Simulation summary

r2SCAN meta-GGA predicts that AgCo4MnTe8 in F-43m has a total magnetic moment per atom of 0.29 μB/atom. DFT-LDA gives the (001) surface plane of Fe8Sn in I4/mmm (5.3 Å film) a total magnetic moment per atom of 2.13 μB/atom. HSE06 hybrid DFT predicts that the (100) surface plane of CaCoNiGe2 in I-4m2 (7.9 Å film) has a total magnetic moment per atom of 0.24 μB/atom. r2SCAN meta-GGA predicts that the (101) surface plane of VCo4Al5 in P4/mmm (11.0 Å film) (remark: doubtful) has a total magnetic moment per atom of 0.26 μB/atom.